According to r2SCAN, a neutral Pt-on-Al antisite (next to 6 Al, 6 Ni and 2 Pt) in PtNi5Al6 [Pmmm] (24-atom cell) has a max. displacement of host atoms of 0.201 angstrom.

At the PBEsol+DMFT level, a (0001)-cut slab of PdRh (about 9 Å thick ({0001} on the underlying hexagonal axes)) shows a largest persistent d-electron local moment in the paramagnet of 0.223 Bohr magnetons, a maximum equal-time d-shell moment of 1.333 Bohr magnetons and a quasiparticle mass renormalization of 1.260.

At the r2SCAN+rVV10 level, a neutral B interstitial in V5B2Ge [I4/mcm] (32-atom cell, from the pure elements) (remark: doubtful: it includes the strain energy of another functional's geometry) shows a formation energy E_f of 1.33 eV.

According to PBEsol, PbCl2F [I4/mmm, tetragonal] (remark: doubtful: the cell and its end members may not have kept one structure) has an alloy formation enthalpy from the Fm-3m parent compounds PbF3 and PbCl3 of -5.573 meV atom⁻¹.

At the HSE06 level, the neutral Sr vacancy in Ca5Sr2Ba5 [C2/m, monoclinic] (36-atom cell, from the pure elements) (remark: doubtful: it includes the strain energy of another functional's geometry) shows a formation energy E_f of 0.84 eV.

According to PBEsol, ordered Cd0.5Zn0.5Te [P3m1, trigonal] has an elastic constant C44 of 14.54 GPa, a Hill-averaged Poisson ratio of 0.327, a longitudinal sound speed in the polycrystalline material of 3.421 km s⁻¹, a shear sound speed (polycrystalline) of 1.734 km s⁻¹ and a Debye characteristic temperature from elastic data of 184.2 K.

At the r2SCAN level, Ni substituting for vanadium in L12 Co3V (1 in 8) (remark: doubtful) shows an a of 3.514 angstrom, a mean dopant-site bond length (CN = 12) of 2.454 angstrom and a per-atom volume change ΔV/V_0 of 3.364 %.

At the optB88-vdW level, Sb substituting for Ti in MoTiW2Te8 [Pmm2, orthorhombic] (1 in 4) shows a N(E) within ~0.4 eV of E_F of 0.369 states/eV per atom.

According to HSE12, AgCo3 [Pmmn, orthorhombic] has a N(E) within ~0.4 eV of E_F of 0.273 states/eV per atom, a spin polarization ratio near the Fermi energy of -15.46 % and a highest spin magnetic moment among all atomic sites of 2.101 Bohr magnetons.

At the rev-vdW-DF2 level, neutral antisite Pd on the Au sublattice in AuPdO2 [P63/mmc, hexagonal] (32-atom cell) shows a N(E) within ~0.4 eV of E_F of 0.566 states/eV per atom.

At the HSE06 level, ordered In0.2Al0.8P [I-4m2, tetragonal] shows a calculated maximum gap around the Fermi energy of 2.221 eV and a calculated electronic gap between occupied and empty levels of 2.221 eV.

At the vdW-DF2 level, Ca7Ba2 [P-31m, trigonal] shows a ΔE_f of 0.04 eV/atom.

According to HSE06, the (001) surface of Ba4PbAt4 [C2/m] (10.6 Å film) has a specific surface energy of 0.08 J/m2.

At the r2SCAN level, a (001)-oriented Ag6YMg5 surface [P2/m, monoclinic] (21.3 Å film) shows a specific surface energy of 0.92 J/m2.

According to LDA, ordered KI0.25Cl0.75 [Pm-3m, cubic] has a longitudinal sound speed in the polycrystalline material of 3.631 km s⁻¹, a shear sound speed (polycrystalline) of 1.970 km s⁻¹ and a Debye characteristic temperature from elastic data of 207.0 K.

According to vdW-DF-C09, neutral antisite Rh on the Hf sublattice (next to 9 Hf and 4 Rh) in CuRhHf4 [P4/mmm, tetragonal] (24-atom cell) has a N(E) within ~0.4 eV of E_F of 0.772 states/eV per atom.

According to optB88-vdW, Ta2V [P4/mmm] has a N(E) within ~0.4 eV of E_F of 1.505 states/eV per atom.

At the r2SCAN level, a neutral Hg vacancy (site 2 of 2) in Hg3ZrSe2Cl6 [P21/c] (24-atom cell) shows a total spin magnetic moment of the cell of 2 Bohr magnetons and a highest spin magnetic moment among all atomic sites of 0.520 Bohr magnetons.

At the HSE06 level, Pb substituting for In in InAgTe2 [I-42d, tetragonal] (1 in 8) (remark: doubtful: it includes the strain energy of another functional's geometry) shows a substitution energy E_sub of 1.19 eV.

According to r2SCAN+SOC, a (010)-oriented Al5Ru6Ti surface [Cmmm, orthorhombic] (6.3 Å film) has a work function φ of 4.71 eV.

At the TM level, the neutral Hf vacancy in AlAuHf [P-6m2, hexagonal] (36-atom cell) (remark: doubtful) shows a N(E) within ~0.4 eV of E_F of 0.544 states/eV per atom.

At the PET-OMAD-S (machine-learned potential) level, CuHf3C [Cmcm, orthorhombic] shows an isotropic shear modulus μ (Hill approximation) of 65.01 GPa, a VRH Young's modulus of 168.5 GPa, a Hill-averaged Poisson ratio of 0.296, a longitudinal sound speed in the polycrystalline material of 4.219 km s⁻¹, a shear sound speed (polycrystalline) of 2.272 km s⁻¹ and a Debye characteristic temperature from elastic data of 299.0 K.

At the MS2 level, a (10-10)-oriented NiAs-type MgSe surface (10.0 Å film) shows an IP of 6.30 eV.

According to r2SCAN, a (010)-oriented Zn2MgO3 surface [Cc, monoclinic] (4.8 Å film) has a specific surface energy of 1.36 J/m2.

According to r2SCAN, Co substituting for Cu in orthorhombic Cu2GeSe3 (25% Co) has a N(E) within ~0.4 eV of E_F of 0.194 states/eV per atom, a spin polarization ratio near the Fermi energy of -24.72 %, a total spin magnetic moment of the cell of 2.251 Bohr magnetons and a highest spin magnetic moment among all atomic sites of 2.060 Bohr magnetons.

At the r2SCAN+D3(BJ) level, Hg substituting for Ga (4-fold site) in Ga3Pd4La2Si [C222, orthorhombic] (1 in 9) shows a N(E) within ~0.4 eV of E_F of 0.532 states/eV per atom.

At the vdW-DF-C09 level, NiCo3 [R-3m, rhombohedral] shows a calculated band gap of 0.00 eV.

According to HISS, GaNb5Sb2 [C2/c, monoclinic] has a N(E) within ~0.4 eV of E_F of 0.371 states/eV per atom.

According to r2SCAN, Cd substituting for Ca in CaAl2O4 [P21/m] (1 in 4) has a substitution energy E_sub of 4.45 eV.

According to HSE06, TaTiGe [I4/mmm, tetragonal] has a N(E) within ~0.4 eV of E_F of 0.417 states/eV per atom.

According to r2SCAN+rVV10, Nb5Si3 [Fmmm, orthorhombic] has a N(E) within ~0.4 eV of E_F of 0.382 states/eV per atom.

At the r2SCAN+SOC level, the neutral As vacancy (8-fold site) in Zn4CsAs3 [P4/mmm, tetragonal] (32-atom cell, from the pure elements) shows a formation energy E_f of 1.88 eV.